Computed values

Compound & Case & Theory & Remark & Result \\
\hline
the gas-phase reaction SiH3I → SiHI + H2 & - & transition-state theory on CCSD(T)//PBE0-D3(BJ) with Lindemann falloff & the same calculation in ωB97M-V missed its lab check on main-group rates & log10(k/s⁻¹) at 300 °C and 100 Pa N$_2$ -10.1 \\
gaseous SnCl4(NCMe) & NCMe: acetonitrile & PBE0-D3(BJ) & - & shortest Sn-Cl distance, centre to ligand 2.307 Å; maximum Sn-Cl distance between the central atom and its ligands 2.328 Å; r(Sn-N) between the central atom and the ligand 2.517 Å; intrinsic atomic orbital charge on the central Sn 1.31 e; net Bader charge on the Sn center 2.14 e \\
strontium-doped ZrO$_2$, monoclinic P21/c polymorph, 9.38% cation-site substitution, 4.69% of O sites vacant as compensation & stress-free, one quasi-random Zr29Sr3O61 cell & r2SCAN+rVV10 & - & density 5.607 g/cm^3; effective polar phonon frequency ω$_{eff}$ 330 cm^-1 \\
one extra H2O molecule (intact or dissociated into two OH groups) in amorphous In-Ga-Zn-O (In:Ga:Zn = 2:1:1) & charge 0, as two hydroxyls, with O bonded to In at 2.14 Å, In at 2.14 Å, and O bonded to Zn at 2.06 Å, In at 2.12 Å & r2SCAN & a learned potential made the glass & harmonic wavenumber of the highest localised defect vibration (host immobilised) 3597 cm^-1; ⟨q$_{Bader}$⟩ of those O atoms -1.28 e \\